When a surface Co atom (bonded to 9 Co, and to O of the adsorbate; 0.1 Å above the adsorbate-free surface's top heavy atom; one of 3 alike) beside the adsorbed product of the step MoO2Cl2 → MoO2Cl* + Cl* on bare Co(0001) surface (at a coverage of 1.19/nm²) is calculated with r2SCAN+rVV10 (remark: the product may have lower forms), the smallest bond length d(Co–Co) is 2.45 angstrom, the largest bonded Co–Co distance is 2.51 angstrom and the substrate–adsorbate bond distance d(Co–O) is 2.10 angstrom.